Computed values

barium nickel germanide BaNiGe, (001) film, about 8 Å thick (on the ordered crystal's own axes), with Sn for the outermost Ge by LDA => density of states N(E) averaged over approximately EF ± 0.2 eV 0.963 states/eV per atom
Ga2CdSiO6 (space group P-3m1), point defect Si_Ga^{0}, 40-atom cell, from the pure elements by BLYP+D3 (remark: doubtful: it includes the strain energy of another functional's geometry) => defect formation enthalpy ΔHf -1.39 eV
Nb4BC7 (space group P-6m2) by HISS => volume 8.8 Å³ per atom
Ni3Au3Te8 (space group R-3m), Ga substituting for Au (4-fold site), 1 in 6 by BLYP => density of states N(E) averaged over approximately EF ± 0.4 eV 0.632 states/eV per atom
intermetallic ZrRu (space group Cmcm) by r2SCAN => density of states N(E) averaged over approximately EF ± 0.4 eV 0.554 states/eV per atom
La2Ag4ZnGa3 (space group P-4m2), neutral Ga-on-Ag antisite (site 1 of 3), 30-atom cell by r2SCAN => mean radial displacement of the defect's first coordination shell (positive outward) -0.026 Å, largest displacement magnitude among host-lattice atoms 0.094 Å
CoPt3Ni3 (space group R3m), (11-20) surface, 4.0 Å film by GAM => magnetic moment 0.86 μ_B/atom
intermetallic V8Rh (space group I4/mmm), point defect Rh_V^{0} (next to 8 V), 27-atom cell by HSE06 => density of states N(E) averaged over approximately EF ± 0.4 eV 0.702 states/eV per atom